Calculations on Ca4SiTe2 (space group #122) with G0W0 with spin-orbit coupling yield a computed band gap of 1.82 eV.
Calculations on TiZnCuKSe3S (space group #40) with r2SCAN yield a formation energy of -1.08 eV/atom.
Calculations on Si9O4N6 (space group #4) with HSE06 yield a computed band gap of 1.88 eV.
Calculations on the (331) surface of Ru2VGe (space group Fm-3m) with r2SCAN yield a work function of 4.30 eV.